Simulation summary

Crystal & Symmetry & Case & Method & Remark & Result \\
\hline
amorphous In-Ga-Zn oxide (In:Ga:Zn = 1:4:1) & - & O atom (bonded to 3 Ga; 3.11 Å from the defect) at interstitial H (charge +1; as a hydroxyl; nearest metals Ga at 2.2 Å, Zn at 2.4 Å, Ga at 2.7 Å, In at 2.8 Å and In at 2.9 Å) & LAK on r2SCAN geometries & such values missed their lab check; a learned potential made the glass & ¹⁷O quadrupole coupling constant (C_Q) 5.63 MHz \\
indium zinc oxide (amorphous, 1 In per 5 Zn) & - & O atom (of a hydroxyl; neighbours Zn at 1.98 Å (which has 4 O), Zn at 2.01 Å (5 O), Zn at 2.14 Å (5 O); H at 0.968 Å; 0.97 Å from the defect) at interstitial H (charge -1; as a hydroxyl; nearest metals Zn at 2.2 Å, Zn at 2.3 Å, Zn at 2.4 Å, Zn at 2.4 Å and Zn at 2.5 Å) & HSE06 on r2SCAN geometries & such values missed their lab check; a learned potential made the glass; metals trap two of the electrons, and in HSE06 such forms are almost never as stable as charge +1; includes a lasting rearrangement of the glass & ¹⁷O quadrupole coupling constant (C_Q) -6.15 MHz; asymmetry parameter of the nuclear quadrupole interaction 0.05 \\
wurtzite GaN & P6$_3$mc, no. 186 & H$_\text{i}$-Fe$_\text{Ga}$ complex, net spin 5 μB at charge +1 and 4 μB at charge 0, in a metastable form at charge 0 & DD-r2SCAN & a lower electronic state was found; such values missed their lab check & E$_{rel}$ (q = +1, from the q = 0 geometry) 0.73 eV; Huang–Rhys factor S for relaxation in charge state +1 from the geometry of charge state 0 23; energy of the effective phonon mode at charge +1, 1D configuration coordinate for the +1/0 transition 27 meV; E$_{rel}$ (q = 0, from the q = +1 geometry) 0.98 eV; Huang–Rhys factor S for relaxation in charge state 0 from the geometry of charge state +1 29; energy of the effective phonon mode at charge 0, 1D configuration coordinate for the +1/0 transition 30 meV \\
Mo(PF$_3$)$_3$ adsorbed on tetragonal MoSi$_2$(110) with mixed Mo/Si termination & - & - & rev-vdW-DF2 & a ligand is bound by another atom than usual & shortest Mo–Si bond length between adsorbate and surface 2.36 Å; minimum Mo-Mo bond length between adsorbate and surface 2.51 Å; shortest P–Mo bond length between adsorbate and surface 2.32 Å; length of the longest Mo-F bond within the adsorbed species 2.53 Å; length of the longest Mo-P bond within the adsorbed species 3.10 Å; length of the longest F-P bond within the adsorbed species 1.66 Å \\
non-crystalline In–Ga–Zn oxide with [In]:[Ga]:[Zn] = 1:3:2 & - & O atom (bonded to 2 Ga and 2 Zn; 3.43 Å from the defect) at interstitial H (charge -1; as a hydroxyl; nearest metals Zn at 2.4 Å, Ga at 2.4 Å, In at 2.7 Å, Zn at 2.8 Å and Zn at 2.8 Å) & r2SCAN & such values missed their lab check; a learned potential made the glass; metals trap two of the electrons, and in HSE06 such forms are almost never as stable as charge +1; the sign means little, as η is near 1 & ¹⁷O quadrupole coupling constant (C_Q) 1.82 MHz; asymmetry parameter of the nuclear quadrupole interaction 0.94 \\
gallium zinc oxide (amorphous, 5 Ga per 1 Zn) & - & O atom (neighbours Ga at 1.89 Å (which has 5 O), Ga at 1.96 Å (6 O), Ga at 1.98 Å (5 O), Ga at 2.04 Å (5 O)), defect-free, quenched sample 8, 1 eV broadening, energy scale calibrated to ZnO's measured peak & r2SCAN with half a core hole & such values missed their lab check; a learned potential made the glass & O K-edge onset energy (σ = 0.25 Mb) 533.39 eV; centroid energy of the O K-edge absorption spectrum between 528 and 548 eV 539.86 eV; O K-edge XAS peak position (1st of 3 peaks) 535.4 eV; absorption peak position E$_{peak}$ at the O K edge (peak 2 of 3) 539.8 eV; O K-edge absorption peak energy (3rd of 3 peaks) 543.1 eV \\
acid–base equilibrium [Au(C$_3$H$_4$N$_2$)(H$_2$O)$_3$]³⁺ ⇌ H⁺ + [Au(C$_3$H$_4$N$_2$)(OH)(H$_2$O)$_2$]²⁺ in aqueous medium & - & ligand, in any protonation state: pyrazole & PBE0-D3(BJ)/SMD//B3LYP-D4 with no outer waters and a literature proton hydration energy & the same calculation in ωB97M-V/SMD missed its lab check; the method's mean absolute error on like measurements is 4.1 log units & acid dissociation exponent at 25 °C -15.9 \\
bare Si(100), with buckled dimers (p(2×2)) & - & reaction Si2Cl6 → SiCl3* + SiCl3* (dissociative adsorption; SiCl3 = trichlorosilyl), 1.18 nm² cell & r2SCAN+rVV10 & its k-points omit Γ, so the gap may be too wide & highest occupied level of the slab relative to the vacuum level before the reaction -5.35 eV; slab ε$_{LUMO}$ referenced to the vacuum level (before reaction) -4.91 eV; top of the slab's occupied states referenced to vacuum after the step once any gaseous product has left -5.39 eV; post-reaction slab LUMO (vs. vacuum, any volatile product removed) -4.73 eV \\
gas-phase reaction HfI4 + SiH3NHSiH3 → Hf(N(SiH3)2)I3 + HI & - & second reactant: a molecular model of an imide bridge; surface modeled: silicon nitride & ωB97X-D3(BJ) & the new group bends back onto the metal, which a surface may not allow & Δ$_r$S(298 K, 1 bar) -19.1 J/(mol K) \\
indium zinc oxide (amorphous, 2 In per 1 Zn) & - & O atom (bonded to 3 In; 2.56 Å from the defect) at an O vacancy holding one H (charge +1; as H on metal; the missing O was bonded to 4 In and 1 Zn; nearest metals Zn at 2.1 Å, In at 2.3 Å, In at 2.3 Å, In at 2.5 Å and In at 2.7 Å) & LAK on r2SCAN geometries & such values missed their lab check; a learned potential made the glass & ¹⁷O quadrupole coupling constant (C_Q) 4.94 MHz \\
HfZrO$_4$ & Pc, no. 7 & Sc$_\text{Hf}$-Al$_\text{Zr}$ complex, polar orthorhombic phase, Hf and Zr in alternate (001) planes, charge -1, spin 1/2, about C1 symmetry, nucleus: Zr with 7 O at 2.03 to 2.31 Å, 4.72 Å from the atom with the most spin & DD-PBE0 on HSE06 geometries & this charge is never the stable one & ⁹¹Zr quadrupole coupling constant C$_Q$ 23.8 MHz; spin-up minus spin-down electron count in the atom's Voronoi cell 0.001 electrons \\
Si-doped Σ27 (115)[1$\bar{1}$0] symmetric tilt grain boundary in fcc Cu & - & substituting for Cu, 3.01 solute atoms per nm² & PBEsol + Landauer transport & the same calculation in r2SCAN missed its lab check on pure metals' clean boundaries; may depend on the cell's size; may not be converged; the boundary changed form in its last relaxation & impurity-induced excess boundary resistance (resistance × area) 0.138 fΩ m²; areal resistance 0.260 fΩ m²; average reflection probability R 22.7 %; specific Landauer conductance (per unit area) 0.8749 ×10¹⁵ S/m² \\